We ran r2SCAN on an isolated Nb solute atom in Hf₆C (P3̄1m) and found that its dissolution energy of niobium is 0.36 eV, its Nb dissolution enthalpy under solute-saturated conditions is 0.36 eV and its Nb solute misfit volume ΔV is -4.0 Å3. We ran HSE06 on In₃SbO₇ (Cmcm) and found that its calculated minimum vertical gap between the valence and conduction bands is 2.51 eV, its calculated E_g (with SOC) is 2.34 eV, its density ρ is 7.21 g/cm3 and its energy above the lowest-energy combination of other phases is 64 meV/atom. When Cs₂PtC₂ (P3̄m1) is calculated with HISS, the calculated HISS band gap is 2.14 eV and the calculated difference between the lowest direct and fundamental band gaps (E_dir − E_g) in HISS is 0.07 eV. We ran HSE06, as a correction to r2SCAN+rVV10 on the (20-1) surface of Zr2ON2 (C2/m) and found that its IP (HSE06, most stable facet) is 6.79 eV and its EA (HSE06) is 3.91 eV. We ran r2SCAN+rVV10 on ordered Sc₄.₅In₁.₅N (101̄2) (P3̄m1) and found that its surface energy σ is 1.68 J m⁻². When Rh₃SnB (111) (Pm3̄m) is calculated with r2SCAN, the electron work function is 5.00 eV. When Ta₄NiAl (310) (P4/mcc) (no spin) is calculated with r2SCAN, the surface energy σ is 2.94 J m⁻². When P at an interstitial site in Zr₄CuN₂ (Cmcm) is calculated with r2SCAN, the change in the cell's net magnetic moment due to a single phosphorus interstitial is 0.00 Bohr magnetons. We ran r2SCAN on NaNbS₂ (P6₃/mmc) and found that its bulk modulus B is 83 GPa. When CoNiGa₂ (Fm3̄m) is calculated with r2SCAN, the E_form is -0.28 eV/atom. When Ba2SiS4 (P21/m) is calculated with r2SCAN+rVV10, the bulk modulus B is 35 GPa. When Lu₈FeGe₃O₂₀ (P1) is calculated with HSE06, the calculated minimum vertical gap between the valence and conduction bands is 2.40 eV. When Ba₂ZnN₂ (I4/mmm) is calculated with r2SCAN, the bulk modulus B is 58 GPa. We ran DD-r2SCANH with spin-orbit coupling on CuZn2InS4 (I-4) and found that its calculated E_g is 2.24 eV. When the (001) surface of ZrGe2 (Cmcm) is calculated with r2SCAN, the surface energy σ is 1.21 J m⁻². We ran r2SCAN+D4 on GeAsSe (001) (Pnna) and found that its surface energy σ is 0.13 J m⁻².